C14 Be2V (P63/mmc)
functional: DFT (PBEsol)
calculated band gap Eg: 0.00 eV